ZnRhRuSi (space group F-43m) by DFT-r2SCAN => average net Bader charge per Ru atom -0.57 e, average net Bader charge per Rh atom -0.68 e, average net Bader charge per Zn atom 0.55 e, average net Bader charge per Si atom 0.70 e
CuNaK4O2Se (space group P4/mmm) by r2SCAN+rVV10 => average net Bader charge per K atom 0.77 e, average net Bader charge per Na atom 0.86 e, average net Bader charge per Cu atom 0.30 e, average net Bader charge per O atom -1.35 e, average net Bader charge per Se atom -1.53 e
BiPtBa (space group P-6m2) by r2SCAN+rVV10 => average net Bader charge per Ba atom 1.33 e, average net Bader charge per Pt atom -1.09 e, average net Bader charge per Bi atom -0.25 e
In2Ni9Zr (space group R-3m) by DFT-r2SCAN => average net Bader charge per Zr atom 1.76 e, average net Bader charge per Ni atom -0.32 e, average net Bader charge per In atom 0.54 e
USm2N4 (space group Pbam) by DFT-r2SCAN => average net Bader charge per Sm atom 1.92 e, average net Bader charge per U atom 2.51 e, average net Bader charge per N atom -1.59 e
Ba2Cu3 (space group R-3m) by DFT-r2SCAN => average net Bader charge per Ba atom 1.14 e, average net Bader charge per Cu atom -0.76 e
Yb2Cs2AsP (space group P4mm) by r2SCAN+rVV10 => average net Bader charge per Cs atom 0.64 e, average net Bader charge per Yb atom 1.32 e, average net Bader charge per As atom -1.94 e, average net Bader charge per P atom -1.98 e
Ga4AuRh3La2 (space group P-4m2) by DFT-r2SCAN => average net Bader charge per La atom 1.61 e, average net Bader charge per Rh atom -1.03 e, average net Bader charge per Au atom -0.96 e, average net Bader charge per Ga atom 0.21 e
AgCuInGaSe4 (space group I-4) by r2SCAN+rVV10 => average net Bader charge per Ag atom 0.31 e, average net Bader charge per Cu atom 0.43 e, average net Bader charge per In atom 1.13 e, average net Bader charge per Ga atom 1.07 e, average net Bader charge per Se atom -0.73 e
VMg6CaO8 (space group P4/mmm) by r2SCAN+U => average net Bader charge per Ca atom 1.46 e, average net Bader charge per Mg atom 1.75 e, average net Bader charge per V atom 1.46 e, average net Bader charge per O atom -1.68 e
Sn4Ni15Mg (space group P4/mmm) by DFT-r2SCAN => average net Bader charge per Mg atom 1.59 e, average net Bader charge per Ni atom -0.26 e, average net Bader charge per Sn atom 0.58 e
pyrite-type SiP2 by DFT-r2SCAN => average net Bader charge per Si atom 1.84 e, average net Bader charge per P atom -0.92 e
NbTi3S6 (space group R-3) by DFT-r2SCAN => average net Bader charge per Ti atom 1.71 e, average net Bader charge per Nb atom 1.60 e, average net Bader charge per S atom -1.12 e
AlAu6Y2 (space group P-3m1) by DFT-r2SCAN => average net Bader charge per Y atom 1.88 e, average net Bader charge per Au atom -0.95 e, average net Bader charge per Al atom 1.95 e
β-Co2As2O7 (space group C2/m) by r2SCAN+U => average net Bader charge per Co atom 1.49 e, average net Bader charge per As atom 2.90 e, average net Bader charge per O atom -1.25 e
Ba3Au2In7 (space group R-3m) by DFT-r2SCAN => average net Bader charge per Ba atom 1.16 e, average net Bader charge per Au atom -0.94 e, average net Bader charge per In atom -0.23 e